Calculated properties

## indium mononitride, C substituting for In, q = +1, with off-site relaxation of the carbon atom
r2SCAN results
minimum carbon–nitrogen separation within the combined coordination environment of C and its starting site: 1.40 angstrom
C–N stretching force constant for the nearest N among the neighbors of C and of its initial site: 13.6 eV/Å²
interatomic distance from C to each of its 2nd to 3rd nearest N among the neighbours of C and of its original site: 1.42 angstrom
C–N stretching force constant for the 2nd to 3rd nearest N atoms among the neighbors of C and of its initial site: 11.2 eV/Å²
interatomic distance between C and the 4th nearest of the nitrogen atoms neighboring it or its starting position: 3.01 angstrom
C–N stretching force constant for the 4th nearest N among the neighbors of C and of its initial site: -0.6 eV/Å²